First-principles data

orthorhombic LaSbS₂F₂ [Pmn2₁], +2.25% biaxial strain in the (001) plane by LDA -> theoretical electronic band gap 1.68 eV
rhombohedral Ga₄AlP₂As₃ [R3m], -1.5% biaxial strain in the (0001) plane by r²SCAN (remark: without LO-TO splitting) -> highest-frequency Γ mode without LO–TO splitting 434 cm⁻¹
orthorhombic La₂Co₄SbAs₃ [Amm2] by HSE06 (remark: doubtful: the cell isn't fully relaxed) -> enthalpy of formation -0.76 eV per atom
Y2Ni2Ga [Immm] by HSE06 (remark: without LO-TO splitting) -> highest-frequency Γ mode without LO–TO splitting 200 cm⁻¹
tetragonal SrTi₂C₂ [I4/mmm], on the lattice of SrMn2C2 by SCAN -> DOS near EF (about ±0.2 eV) 0.471 states/eV per atom
SrSnF6 [P312] by LDA -> average ε∞ 2.041, directionally averaged long-wavelength refractive index 1.429, linear birefringence (e-ray index minus o-ray index) 0.023
Co4CuAgAl2 [Cmmm] by MACE-MPA-0 (machine-learned potential) -> G_Hill 45.94 GPa, modulus of elasticity (Hill average) 125.0 GPa, maximum zone-centre vibrational frequency of the computational cell 308.0 cm⁻¹, Poisson's ratio (Hill) 0.360, polycrystalline longitudinal elastic wave velocity vl 5.249 km/s, aggregate shear-wave velocity VS 2.452 km/s
orthorhombic WMoPt₂ [Cmmm] by r²SCAN -> cell parameter a 5.426 Å, unit-cell edge length b 8.272 Å, c lattice constant 2.712 Å, crystallographic density Dx 18.28 g cm⁻³, average nearest-neighbour interatomic distance 2.712 Å
tetragonal Mg₂Zn₃S₄Se [I-4m2] by r²SCAN -> cell volume per atom 21.4 Å³ per atom
tetragonal ZrHf₂Ru [P4mm] by PBEsol -> second-order elastic constant C13 93.59 GPa, second-order elastic constant C33 191.4 GPa, second-order elastic constant C44 69.73 GPa, unscreened plasma energy averaged over polarisation directions 4.675 eV, in-plane Drude plasma frequency 4.997 eV, intraband plasma frequency ωp (E ∥ c) 3.954 eV
cubic strontium titanate [Pm-3m], +3.38% shear strain between [110] and [001] by rigid-ion Morse (force field) -> strain energy Es 5.421 meV per atom, stress in shear 4.259 GPa
monoclinic Cd₂Sn₃O₈ [C2/m] by MACE-MPA-0 (machine-learned potential) -> cell volume per atom 14.2 Å³ per atom